Computed values

DFT (r2SCAN) gives K3Rh3TeSe5 in Cm a formation energy of -0.84 eV per atom.
PET-OMat-S (machine-learned potential) gives Mg3Y3ZnSi2 in P-62m a formation energy of -0.54 eV per atom.
optB88-vdW gives Ti2S2SeTe in P3m1 a formation energy of -1.30 eV per atom.
r2SCAN+rVV10 predicts that ZnIn4Sb4S in R3m has a formation energy of -0.25 eV per atom.
PET-OMat-S+D3(BJ) (machine-learned potential) predicts that InSbS2Se in P21/m, No. 11 has a formation energy of -0.38 eV per atom.
DFT (LDA) gives Ga6Se5S in Cm, No. 8 a formation energy of -0.57 eV per atom.
MS-B86bl gives Ag2HfSe3 in Imm2 a formation energy of -0.53 eV per atom.
PET-OMat-S (machine-learned potential) predicts that Na2CaMgAs2 in P-4m2, No. 115 has a formation energy of -0.68 eV per atom.
DFT (r2SCAN) gives Cu2SnS3 in Cmc21, No. 36 a formation energy of -0.43 eV per atom. In experiments on Cu2SnS3 (phase not stated), the formation enthalpy is -263.79 kJ/mol (298 K, from measured reaction enthalpy plus reference data).
PET-OMat-S (machine-learned potential) predicts that Hf4Nb3 in I4/mmm, No. 139 has a formation energy of 0.11 eV per atom.
DFT (r2SCAN) gives TaNb2C2 in R-3m a formation energy of -0.70 eV per atom.
PET-OMAD-S (machine-learned potential) gives Hf5TiIn2 in C222, No. 21 a formation energy of -0.16 eV per atom.